{"compound": "AgPtO2", "space_group": "P2/m", "method": "r2SCAN meta-GGA", "net spin moment [μB/atom]": 0.00}
{"compound": "Sc2Se2S", "space_group": "Fddd", "system": "light: lamp, lifetime: 1, gap: HSE06, bands: semilocal", "method": "a photovoltaic cell's simulation (drift-diffusion, with HSE06's gap and AMSET on r2SCAN's bands)", "PCE under the lamp [%]": 2.65, "Voc under lamp light [V]": 0.41, "short-circuit current density Jsc normalized to lamp irradiance [mA/W]": 99, "FF under lamp light [%]": 65}
{"compound": "calcium titanium oxide Ca2Ti3O8", "space_group": "C2/m", "method": "r2SCAN meta-GGA", "cell volume per atom [Å³/atom]": 12.3}
{"compound": "Sn5Te6", "space_group": "R-3m", "method": "rev-vdW-DF2", "E_f [eV per atom]": -0.26}
{"compound": "strontium cobalt niobium oxide Sr3CoNbO7", "space_group": "Aea2", "method": "r2SCAN meta-GGA", "largest atomic magnetic moment [Bohr magnetons]": 2.72, "net magnetization [T]": 0.00, "FM stabilisation energy against the most favourable competing order [meV per magnetic atom]": -112}
{"compound": "Mg-Ag-Bi compound MgAgBi", "space_group": "F-43m", "method": "the RPA on the volume (on r2SCAN's orbitals)", "V0 (RPA) [Å³/atom]": 24.28}
{"compound": "orthorhombic perovskite bismuth indate", "space_group": "Pna2_1", "method": "r2SCAN+rVV10", "shear modulus G [GPa]": 50, "Young's modulus of elasticity [GPa]": 131}
{"compound": "Ti-V-Mo compound Ti3VMo", "space_group": "R3m", "method": "r2SCAN meta-GGA", "shear modulus G [GPa]": 45, "Young's modulus of elasticity [GPa]": 121}